Simulation summary

- bare Si(100) in the p(2×2) buckled-dimer reconstruction, surface Si atom (bonded to 3 Si; level with the surface's top heavy atom; one of 4 alike): PBEsol ΔSCF on r²SCAN+rVV10 geometries silicon 2p3/2 ionisation energy referred to the vacuum level and calibrated against one measured line 103.91 eV, Si 2p3/2 binding energy shift relative to the substrate peak -0.43 eV
- cubic elemental ruthenium (Fm-3m), P substituting for Ru at an intrinsic stacking fault (ISF) on (111): RPBE on rescaled r²SCAN geometries (VASP) (remark: not checked against measurements; the reference site may not be converged) E<sub>seg</sub> at the site nearest the fault plane, negative for binding 0.312 eV, ΔE<sub>seg</sub> (most favorable site near the fault, negative = segregation favored) -0.021 eV
- gaseous GeH2Ph, name: dihydrido(phenyl)germanium: r²SCAN-D4//ωB97X-D3(BJ) (remark: not checked against measurements) ionization energy without geometry relaxation 7.53 eV, ionization energy (adiabatic) 6.87 eV, vertical electron affinity 1.15 eV, electron affinity (adiabatic) 1.69 eV, vertical detachment energy (VDE) of the anion 2.17 eV
- reaction Rh(EtCp)(chd)* + O* → Rh(EtCp)* + cyclo[CH(O)CH2CH2CHCHCH]* on Rh(111), chd: 1,3-cyclohexadiene: r²SCAN+rVV10//rev-vdW-DF2 (remark: this method puts whole depositions too far uphill; the slab's lower magnetic state isn't used) ΔE<sub>r</sub> (each adsorbed species calculated separately) -1.78 eV
- monoclinic ordered In<sub>0.125</sub>Al<sub>0.875</sub>N (Cm), Nb replacing In, an ordered alloy: HSE06 nearest-neighbour distance d<sub>NN</sub> of Nb (neighbour: N), charge +2 1.92 Å, Nb dopant offset from the lattice site at q = +2 0.04 Å, nearest-neighbour distance d<sub>NN</sub> of Nb (neighbour: N), charge +1 1.96 Å, Nb dopant offset from the lattice site at q = +1 0.11 Å, nearest-neighbour distance d<sub>NN</sub> of Nb (neighbour: N), charge 0 2.03 Å, Nb dopant offset from the lattice site at q = 0 0.25 Å
- clean RuAl(110) slab, surface Ru atom (bonded to H, 6 Al and 4 Ru; level with the adsorbate-free surface's top heavy atom) beside reacted HCOOH (split into CHO2 (on Al and Ru) and H (on Ru)), coverage 1.00 per nm²: PBEsol ΔSCF on r²SCAN+rVV10 geometries (remark: its lab check passed, but had no case like this; other products may be lower) Ru 3d5/2 binding energy shift relative to the substrate peak -0.07 eV
- α-cristobalite SiO<sub>2</sub>(101) with single silanols (one OH per surface Si) at 4.9 per nm², reaction O-Zr(C5H5)(NMe2)2* + H → O-Zr(C5H5)(NMe2)* + HNMe2 (ligand's removal by a hydrogen atom; following O-H* + ZrCp(NMe2)3 → O-Zr(C5H5)(NMe2)2* + HNMe2; the grafted Zr is bonded to one O of the surface), 1.63 nm² cell: HSE06-D3(BJ)//r²SCAN+rVV10 (remark: not checked against measurements; other bonds change too) reverse activation barrier measured from the adsorbed final state 1.58 eV, overall activation energy, largest rise from any state to a later one, with desorption included 1.12 eV
- rutile-phase TiO<sub>2</sub> with 1 substitutional Hf on the Ti sublattice per 8-formula-unit supercell, (110) film clamped to the lattice of SnO2, space group P1: PBEsol (remark: not checked against measurements; functionals give different space groups; for one orientation of the dopants) lowest non-acoustic phonon frequency at the gamma point (24-atom cell, LO-TO splitting omitted) 62 cm-1, highest Γ-point optical phonon frequency (24-atom cell, without LO-TO splitting) 808 cm-1
- gas-phase reaction Ru(C6H6) + Si(NH2)4 → RuH(NHSi(NH2)3)(C6H6), second reactant: a molecular model of an amino group; surface modeled: silicon nitride: r²SCAN-D4//ωB97X-D3(BJ) (ωB97X-V for some structures) (remark: not checked against measurements; the new group bends back onto the metal, which a surface may not allow) Δ<sub>r</sub>H(298 K) -221.4 kJ/mol
- clean Cu(100), ordered monolayer of the carboxylic acid C5H10O2 (R-COOH → RCOO* + ½ H2, R = butyl), 5.26 molecules per nm², 2 per cell: rev-vdW-DF2 N<sub>gauche</sub> in the tails 0 per cell, mean count of surface attachment bonds 2.5 per molecule, average O–Cu bond length (molecule–surface) 2.03 Å
- CaNi2Si2 (I4/mmm): PBEsol (remark: not checked against measurements) squared Drude plasma frequency (ħω_p)² along a 29.4 eV², c-axis Drude plasma energy squared 29.2 eV²
- hydrogen-passivated Ge(100)-2×1 surface with one hydrogen atom on each dimer atom, etch step (*Ge)2(*GeH)GeH + HF(g) + HF(g) → (*Ge)2(*GeH)GeF + HF(g) + H2(g) (HF replacing H, with a second HF as the proton's relay), 1.28 nm² cell: r²SCAN+rVV10 difference in outward supercell dipole between the transition state and the starting surface (TS minus surface) -0.14 e Å, Hirshfeld (stockholder) charge of the reacting germanium atom in the activated complex 0.18 e, Δμ per cell along the outward normal (final minus initial surface, any gaseous product removed) -0.22 e Å
- cubic iridium (Fm-3m), isolated 1.16 nm thick (100) slab, 6 atomic layers, with 6.7 Cl atoms/nm² adsorbed in an ordered layer on the top face: RPBE on rescaled r²SCAN geometries (remark: this method missed its lab check on elements' work functions) WF (avg. of top and bottom faces) 5.36 eV
- layered hexagonal (held flat) AlN with Mg on 25% of the cation sites and Mo on 8.33% of the cation sites, stress-free, one quasi-random Al32Mg12Mo4N48 cell: r²SCAN (remark: not checked against measurements; a structure wasn't relaxed in its final electronic state; a structure has almost no gap, so the k-mesh may be too coarse; sensitive to the k-mesh or electronic state) relative energy with respect to the wurtzite phase 107.5 meV per formula unit
- Hf-substituted perovskite CaTiO<sub>3</sub> (1 Hf on Ti sites per 8 formula units), stress-free, space group P1, pseudocubic axes a ≤ b ≤ c: LDA (remark: the same calculation in r2SCAN+rVV10 missed its lab check; functionals disagree on how polar it is; the cell is polar, so this may be a frozen ferroelectric's response) a-axis soft-mode frequency 66 cm-1, frequency of the soft mode polarized along b 62 cm-1, frequency of the soft mode polarized along c 83 cm-1, soft-mode share of the a-axis lattice permittivity 0.15, Δε<sub>soft</sub>/ε<sub>ion</sub> along b 0.55, soft-mode fraction of the ionic dielectric constant along c 0.24
- OH-terminated amorphous InGaZnO<sub>4</sub> (6.9 OH nm⁻²), Si atom (bonded to 3 C, and to O of the surface) of intact adsorbed SiMe3Cl, coverage 0.86 per nm²: PBEsol ΔSCF on r²SCAN+rVV10 geometries (remark: not checked against measurements; one small patch, and a learned potential made the glass; the surface is metastable, as it has a lower form; partly dissociated, with a bond stretched by over 18%; at best metastable, as a reacted form is lower) core-level shift (CLS) of Si 2p3/2 relative to the Si atom with 3 C and one Cl as nearest neighbors in the free Me3SiCl molecule -1.23 eV